| Crystal | Symmetry | Functional | Remark | Formation energy [eV per atom] |
|---|---|---|---|---|
| Sc₆AsP₂Sb₂Bi | C2/m, No. 12 | r2SCAN | - | -1.32 |
| Fe-Ni compound FeNi₆ | R3̄, No. 148 | SevenNet-0 (machine-learned potential) | - | -0.03 |
| Sb₄CuNiC₂S₄ | Cm, No. 8 | PET-OMat-S (machine-learned potential) | - | 0.37 |
| Sc-Ru-Co compound Sc₄Ru₃Co | I4/mmm, No. 139 | SevenNet-0 (machine-learned potential) | - | -0.55 |
| Heusler GdAu₂In | - | HSE06 | doubtful: it includes the strain energy of another functional's geometry | -0.71 |
| Ti-Nb-Co-Cu compound Ti₃NbCo₄Cu₂ | Amm2, No. 38 | PBEsol | - | -0.21 |
| Ca-Pd compound Ca₃Pd₂ | P4/mbm, No. 127 | r2SCAN | - | -0.59 |
| In₂GaAl₂B₃P₈ | P222, No. 16 | PBEsol | - | -0.15 |